{"compound": "gaseous YCp2(hmds)", "system": "hmds: bis(trimethylsilyl)amido", "method": "PBE0-D3(BJ)", "min. d(Y-C) (central atom–ligand) [Å]": 2.622, "longest yttrium-carbon distance from centre to ligand [Å]": 2.659, "Y-N internuclear separation (center-ligand) [Å]": 2.213, "intrinsic atomic orbital partial charge on the central yttrium [e]": 1.25, "net atomic charge of the central yttrium atom by Bader partitioning [e]": 2.01}
{"compound": "gaseous Y(MeCp)2⁺", "system": "singlet, cation of: bis(methylcyclopentadienyl)yttrium", "method": "ωB97X-D3(BJ)", "shortest central atom–ligand distance d(Y–C) [Å]": 2.524, "longest Y–C distance from the central atom to a ligand [Å]": 2.563, "MeCp-Y-MeCp angle [degrees]": 138}
{"compound": "gaseous Y(MeCp)3⁻", "system": "doublet, anion of: tris(methylcyclopentadienyl)yttrium", "method": "ωB97X-D3(BJ)", "remark": "more diffuse functions might bind the anion more", "shortest central atom–ligand distance d(Y–C) [Å]": 2.679, "longest Y–C distance from the central atom to a ligand [Å]": 2.750, "smallest MeCp-Y-MeCp angle [degrees]": 120, "largest MeCp-Y-MeCp angle [degrees]": 121}